Simulation summary

Calculations on Sn7Ge (tin germanide) in P-43m, cubic with GGA-PBEsol yield a density of states within about 0.2 eV of the Fermi level of 0.078 states/eV per atom. Calculations on the Mg-Pb compound MgPb in Pmma, orthorhombic with GGA-PBEsol yield a density of states within about 0.2 eV of the Fermi level of 0.416 states/eV per atom and a mean Fermi velocity of 11.64 10⁵ m/s. With LDA, we obtain for ZrHfN2 (zirconium hafnium nitride) in Pmmn, orthorhombic a density of states within about 0.2 eV of the Fermi level of 0.270 states/eV per atom. Calculations on Ge in Ia-3, cubic (under 8 GPa) with GGA-PBEsol yield a density of states within about 0.2 eV of the Fermi level of 0.193 states/eV per atom and an enthalpy relative to the diamond structure of 19.74 meV/atom. With GGA-PBEsol, we obtain for Ba2HfRuO6 in P4/mmm (-0.8% biaxial strain in the (001) plane) (remark: not the ground state) a density of states within about 0.2 eV of the Fermi level of 0.377 states/eV per atom, a spin polarisation near the Fermi level of 12.02 % and a largest spin moment on one atom of 0.891 μB. With WC, we obtain for Hf2NbTi2C5 (hafnium niobium titanium carbide) in R3m, rhombohedral a density of states within about 0.2 eV of the Fermi level of 0.234 states/eV per atom. Calculations on NbC (niobium carbide) in P-6m2, hexagonal with SCAN yield a density of states within about 0.2 eV of the Fermi level of 0.803 states/eV per atom and a mean Fermi velocity of 3.726 10⁵ m/s. Calculations on GaVS4 in Cmmm with GGA-PBEsol (remark: doubtful) yield a density of states within about 0.2 eV of the Fermi level of 0.390 states/eV per atom. With GGA-PBE, we obtain for RuCoNiSi6 in P3m1 (+3% biaxial strain in the (0001) plane, other dimensions held) a density of states within about 0.2 eV of the Fermi level of 0.387 states/eV per atom. With LDA, we obtain for a freestanding sheet of Ta3SnSe8 (tantalum tin selenide) (fixed Ti3SnSe8 cell) a density of states within about 0.2 eV of the Fermi level of 0.481 states/eV per atom. Calculations on ThFe2H2 (thorium iron hydride) in P6/mmm, hexagonal with LDA yield a density of states within about 0.2 eV of the Fermi level of 0.988 states/eV per atom, a spin polarisation near the Fermi level of -36.90 % and a largest spin moment on one atom of 1.237 μB. Calculations on Fe4Co in Fmmm with GGA-PBEsol yield a density of states within about 0.2 eV of the Fermi level of 1.001 states/eV per atom, a spin polarisation near the Fermi level of 7.84 % and a largest spin moment on one atom of 2.379 μB.